Calculated properties

r²SCAN+rVV10 run on β-Si3N4(0001) surface with OH and NH densities of 6.0 and 6.0 nm⁻², respectively, tricarbonyl(1,3-cyclohexadiene)ruthenium adsorbed, 1.50 nm² surface unit cell (remark: the slab has a lower form) finished: minimum interatomic distance between H of the adsorbed molecule and O of the substrate surface = 2.50 Å, Bader charge of the adsorbate = 0.00 e
r²SCAN+rVV10 run on amorphous HfO2 slab (OH density 6.7 nm⁻²) after MoOCl4 → MoOCl3(ads) + Cl(ads), H2 adsorbed, 1.19 nm² surface unit cell (remark: one patch of a glass that a learned potential made; the precursor's own reaction is doubtful; the reference surface relaxed to a lower form) finished: minimum interatomic distance between H of the adsorbed molecule and O of the substrate surface = 2.88 Å, Bader charge of the adsorbate = 0.00 e
r²SCAN+rVV10 run on amorphous SiO2 with 4.1 OH per nm², bis(ethylcyclopentadienyl)ruthenium adsorbed on a full inhibitor layer of CF3COOH (bound by CF3COOH + OH* → C2O2F3* + H2O; 3.4 per nm²), less one molecule per cell,, 1.45 nm² cell (remark: one patch of a glass that a learned potential made; the slab has a lower form) finished: minimum interatomic distance between H of the adsorbed molecule and O of the substrate surface = 2.54 Å, precursor Ru height above the top non-hydrogen atom of the undisturbed layer = -0.7 Å, Bader charge of the adsorbate = 0.05 e
r²SCAN+rVV10 run on a-Al2O3 with a surface OH coverage of 7.2 per nm², H2 adsorbed on a full inhibitor layer of butylphosphonic acid (bound by BuPO3H2 + OH* → PC4H10O3* + H2O; 5.4 per nm²), 1.11 nm² surface unit cell (remark: one patch of a glass that a learned potential made; the reference surface relaxed to a lower form; the slab has a lower form) finished: minimum interatomic distance between H of the adsorbed molecule and O of the substrate surface = 2.53 Å, Bader charge of the adsorbate = 0.00 e
r²SCAN+rVV10 run on amorphous WO3 with 4.1 OH per nm² (a model of tungsten's native oxide), H2 adsorbed on a full inhibitor layer of (dimethylamino)trimethylsilane (bound by SiMe3(NMe2) + H* → SiC3H9* + C2H7N; 2.7 per nm²), 1.46 nm² cell (remark: one patch of a glass that a learned potential made) finished: minimum interatomic distance between H of the adsorbed molecule and O of the substrate surface = 2.68 Å, Bader charge of the adsorbate = 0.00 e
r²SCAN+rVV10 run on a-TiO2 with a surface OH coverage of 4.1 per nm², H2O adsorbed on a full inhibitor layer of (dimethylamino)trimethylsilane (bound by SiMe3(NMe2) + H* → SiC3H9* + C2H7N; 3.4 per nm²), 1.46 nm² surface unit cell (remark: one patch of a glass that a learned potential made) finished: minimum interatomic distance between H of the adsorbed molecule and O of the substrate surface = 2.05 Å, Bader charge of the adsorbate = -0.01 e
r²SCAN+rVV10 run on amorphous Ta2O5 with 4.7 OH per nm², H2 adsorbed on a full inhibitor layer of acetylacetone (enol) (bound by Hacac + OH* → C5H7O2* + H2O; 3.1 per nm²), 1.27 nm² cell (remark: one patch of a glass that a learned potential made; the slab has a lower form) finished: minimum interatomic distance between H of the adsorbed molecule and O of the substrate surface = 2.76 Å, Bader charge of the adsorbate = 0.00 e